Calculated properties

According to r2SCAN+rVV10, ZnF6 (No. 2) has a number of electrons in occupied 3d states per Zn atom of 9.9, a normalized first moment of the occupied Zn 3d projected density of states about the VBM of -3.60 eV, a number of electrons in occupied 2p states per F atom of 5.2 and a normalized first moment of the occupied F 2p projected density of states about the VBM of -3.76 eV.
At the r2SCAN level, CuZr2As (No. 11) shows a number of electrons in occupied 4p states per As atom of 3.8 and an arsenic 4p band centre (filled states only, Fermi level at zero) of -4.12 eV.